{"compound": "Zr35TiNi11BiN12", "space_group": "Pmm2, orthorhombic", "system": "(010)-oriented surface, ISPIN = 1", "method": "DFT (r2SCAN)", "surface energy per unit area [J/m^2]": 2.0}
{"compound": "Bi4GeS8", "space_group": "F-43m", "method": "DFT (r2SCAN)", "enthalpy of formation [eV/atom]": -0.4}
{"compound": "Li10SrLa4Al4SiO20", "space_group": "Cm, monoclinic", "method": "PBEsol, at the ground state's structure", "estimated EC − E_5d(Ce³⁺) [eV]": 0.88}
{"compound": "LaY3Hf2Ta2N10", "space_group": "Pm", "method": "DFT (r2SCAN)", "energy relative to competing phases [meV per atom]": 25}
{"compound": "Y5GaTe4", "space_group": "P-1, triclinic", "method": "r²SCAN+rVV10", "enthalpy of formation [eV/atom]": -1.5}
{"compound": "Y4CoIr3Al4", "space_group": "Pm, monoclinic", "method": "DFT (r2SCAN)", "bulk modulus [GPa]": 116}
{"compound": "Mo3Pd25In4", "space_group": "Pm-3m, cubic", "system": "(210)-oriented surface", "method": "DFT (r2SCAN)", "surface energy per unit area [J/m^2]": 1.9}
{"compound": "CuInTeS", "space_group": "I212121", "method": "r²SCAN+rVV10", "formation energy of the most stable exchange antisite pair [eV]": 0.74}